Computed values

Formula, System, Method, Remark, Stable charge with the Fermi level at the VBM of amorphous Al2O3 [e], Stable charge with the Fermi level at the CBM of amorphous Al2O3 [e]
H interstitial near the amorphous Al₂O₃/amorphous SiO₂ interface, "distance to interface 2 = 4.9 Å, in a-Al₂O₃, CN(O) = 1 at q = +1, CN(Al) = 2 at q = -1", HSE06, one site in one model; shallow levels aren't counted; includes a wider rearrangement of the stack, 1, -1